Calculated properties

With r2SCAN meta-GGA, we obtain for a Zn atom (neighbours O at 1.87, 1.96 and 2.06 Å; H at 1.65 Å; nearest metal Ga at 2.76 Å; 1.65 Å from the defect) at an O vacancy holding one H (charge +1; as H on metal; the missing O was bonded to 2 In and 2 Zn; nearest metals Zn at 1.7 Å, In at 2.3 Å, Zn at 2.4 Å, In at 2.8 Å and Zn at 4.3 Å) in low-density a-InGaZnO4 model with ρ = 5.24 g·cm⁻³ (remark: such values missed their lab check; a learned potential made the glass; includes a lasting rearrangement of the glass) a ⁶⁷Zn quadrupole coupling C_Q (eQV_zz/h) of 18.6 MHz and a quadrupolar asymmetry parameter ηQ of 0.83.
With HSE06 on r2SCAN geometries, we obtain for a Zn atom (bonded to 4 O; 3.03 Å from the defect) at interstitial H (charge -1; as a hydroxyl; nearest metals Zn at 2.4 Å, Zn at 2.4 Å, Zn at 2.5 Å, Ga at 2.8 Å and In at 3.0 Å) in amorphous In-Ga-Zn-O (In:Ga:Zn = 1:1:2) (remark: such values missed their lab check; a learned potential made the glass; it may ionize in a larger cell; metals trap two of the electrons, and in HSE06 such forms are almost never as stable as charge +1) a ⁶⁷Zn quadrupole coupling C_Q (eQV_zz/h) of -12.9 MHz.
Calculations on a Zn atom (bonded to 4 O; 3.52 Å from the defect) at an O vacancy (charge +2; the missing O was bonded to 1 In, 1 Ga and 2 Zn; nearest metals In at 2.2 Å, Zn at 2.6 Å, Zn at 2.8 Å, Ga at 2.9 Å and Zn at 3.0 Å) in amorphous In-Ga-Zn oxide (In:Ga:Zn = 5:1:6) with r2SCAN meta-GGA (remark: such values missed their lab check; a learned potential made the glass; the structure isn't a minimum in HSE06) yield a ⁶⁷Zn quadrupole coupling C_Q (eQV_zz/h) of 32.8 MHz and a quadrupolar asymmetry parameter ηQ of 0.34.
With LAK on r2SCAN geometries, we obtain for a Zn atom (bonded to 5 O; 3.84 Å from the defect) at interstitial H (charge -1; as H on metal; nearest metals Zn at 1.7 Å, Zn at 1.7 Å, Zn at 2.5 Å, Zn at 2.7 Å and Zn at 2.8 Å) in a-In-Zn-O (cation ratio In:Zn = 1:3) (remark: such values missed their lab check; a learned potential made the glass; usually not the lowest form at this charge) a ⁶⁷Zn quadrupole coupling C_Q (eQV_zz/h) of 18.5 MHz.
With r2SCAN with semicore states, we obtain for a Zn atom (bonded to 4 O at 1.91 to 2.02 Å) (the lower in coupling of 2 such) in amorphous In-Ga-Zn-O (In:Ga:Zn = 1:3:6) (non-defective cell, melt-quench realization 1) (remark: such values missed their lab check; a learned potential made the glass) a ⁶⁷Zn quadrupole coupling C_Q (eQV_zz/h) of -21.0 MHz.
Calculations on a Zn atom (bonded to 4 O; 3.61 Å from the defect) at an O vacancy (charge +2; the missing O was bonded to 3 In and 1 Zn; nearest metals In at 2.4 Å, Zn at 2.5 Å, In at 2.6 Å, In at 2.6 Å and In at 3.4 Å) in amorphous In-Ga-Zn oxide (In:Ga:Zn = 2:1:1) with LAK on r2SCAN geometries (remark: such values missed their lab check; a learned potential made the glass) yield a ⁶⁷Zn quadrupole coupling C_Q (eQV_zz/h) of 25.7 MHz.
Calculations on a Zn atom (bonded to 4 O; 3.16 Å from the defect) at interstitial H (charge +1; as a hydroxyl; nearest metals In at 2.6 Å, In at 2.6 Å, In at 2.7 Å, Ga at 2.8 Å and Ga at 2.9 Å) in amorphous In-Ga-Zn-O (In:Ga:Zn = 3:1:2) with r2SCAN meta-GGA (remark: such values missed their lab check; a learned potential made the glass) yield a ⁶⁷Zn quadrupole coupling C_Q (eQV_zz/h) of 27.0 MHz and a quadrupolar asymmetry parameter ηQ of 0.65.
With r2SCAN with semicore states, we obtain for a Zn atom (bonded to 4 O at 1.95 to 2.07 Å) in amorphous In-Ga-Zn oxide (In:Ga:Zn = 1:3:2) (defect-free, quenched sample 2) (remark: such values missed their lab check; a learned potential made the glass) a ⁶⁷Zn quadrupole coupling C_Q (eQV_zz/h) of 17.8 MHz.
Calculations on a Zn atom (bonded to 4 O; 3.73 Å from the defect) at an O vacancy holding one H (charge -1; as H on metal; the missing O was bonded to 4 Zn; nearest metals Zn at 1.8 Å, Zn at 1.9 Å, Zn at 2.1 Å, Zn at 2.7 Å and Zn at 3.1 Å) in a-In-Zn-O (cation ratio In:Zn = 1:5) with LAK on r2SCAN geometries (remark: such values missed their lab check; a learned potential made the glass; it may ionize in a larger cell; metals trap two of the electrons, and in HSE06 such forms are almost never as stable as charge +1) yield a ⁶⁷Zn quadrupole coupling C_Q (eQV_zz/h) of 12.5 MHz.
With LAK on r2SCAN geometries, we obtain for a Zn atom (bonded to 4 O; 2.96 Å from the defect) at an O vacancy holding two H (charge +2; as one H on metal and a hydroxyl; the missing O was bonded to 2 In and 2 Zn; nearest metals In at 2.2 Å, In at 2.6 Å, Zn at 2.7 Å, Zn at 3.0 Å and In at 3.8 Å) in amorphous In-Ga-Zn oxide (In:Ga:Zn = 2:1:2) (remark: such values missed their lab check; a learned potential made the glass; the structure isn't a minimum in HSE06) a ⁶⁷Zn quadrupole coupling C_Q (eQV_zz/h) of 26.3 MHz.